DFT results

Within rev-vdW-DF2, CH$_{2}$C(C)O adsorbed on the Rh (111) facet is found to have a shortest bond from adsorbate C to surface Rh of 1.92 Å, a shortest bond from adsorbate O to surface Rh of 2.10 Å, a longest C-C bond length within the adsorbate of 1.48 Å, a C-H bond length within the adsorbate of 1.09 Å and a C-O bond length within the adsorbate of 1.32 Å.